Compound  Symmetry  Functional  Formation energy [eV/atom]
Cs$_3$SrHg$_2$F$_9$  #164  r²SCAN  -2.69
Ba$_4$In$_5$Bi$_6$  #36  r2SCAN+rVV10  -0.62
RbPaI2Br8  P-1  r2SCAN+rVV10  -1.15
Zr$_5$Mn$_4$Zn  #123  r²SCAN  -0.06